Simulation summary

At the transition-state theory on r2SCAN+rVV10 level, the reaction Si-N + NH3 → Si-NH2 + H-N of one molecule with one Si-N bond in amorphous Si2N2O network (attack on the Si of an SiN4 unit at one 1.79 Å bond chosen for a low saddle point, leaving N shared by 3 Si at 93° and 156° to that bond) (remark: not checked against measurements; a learned potential made the glass; may be several orders of magnitude too high; no tunnelling or back reaction) shows a log10 of the rate constant in s⁻¹ from the pre-reaction complex at 25 °C of 7.0 and a log10 per-bond rate (s⁻¹, equilibrated with 1 bar of gas, 25 °C) of 3.7.
According to transition-state theory on r2SCAN+rVV10, the reaction Si-O + HCl → Si-Cl + H-O of one molecule with one Si-O bond in organosilicate glass (SiCOH) with one methyl group to three Si (modelled as Si30C10O55H30) (at one 1.65 Å bond picked for a low transition state, with the attacked Si bonded to 3 O and 1 C, and the leaving O to 2 Si at an angle of 122° to the bond) (remark: not checked against measurements; the glass is a bond-switching model; may be several orders of magnitude too high; rough, as the saddle's unstable mode wasn't resolved; no tunnelling or back reaction) has a log10 of the rate constant in s⁻¹ from the pre-reaction complex at 25 °C of -9.9 and a log10 per-bond rate (s⁻¹, equilibrated with 1 bar of gas, 25 °C) of -10.4.
According to r2SCAN+rVV10 + harmonic transition-state theory on rescaled rev-vdW-DF2 geometries and vibrations, outdiffusion of hydrogen at the IrSi(011) surface with Si termination (axes b < a < c, the most weakly bound atom of an adsorbed layer of 10.2 H atoms/nm² (8 per cell), with the others left on the surface, from its most stable site 2.15 to 4.3 Å deep to that up to 2.15 Å deep, no tunneling) (remark: not checked against measurements; a whole plane shifted sideways, so it may depend on the slab's size) has a log₁₀(k/s⁻¹) at 200 °C of 7.3, a log₁₀(k/s⁻¹) at 300 °C of 8.3 and a log₁₀(k/s⁻¹) at 400 °C of 8.9.
According to transition-state theory on r2SCAN+rVV10, the reaction Si-CH3 + H2 → Si-H + CH4 of one molecule with one Si-CH3 bond in organosilicate glass (SiCOH) with two methyl groups to three Si (modelled as Si27C18O45H54) (at one 1.84 Å bond picked for a low product, with the attacked Si bonded to 3 O and 1 C, and the leaving C to 3 H and 1 Si at angles of 107°, 112° and 113° to the bond) (remark: not checked against measurements; the glass is a bond-switching model; other bonds change too; may be several orders of magnitude too high; no tunnelling or back reaction) has a log10 of the rate constant in s⁻¹ from the pre-reaction complex at 25 °C of -39.9 and a log10 per-bond rate (s⁻¹, equilibrated with 1 bar of gas, 25 °C) of -44.9.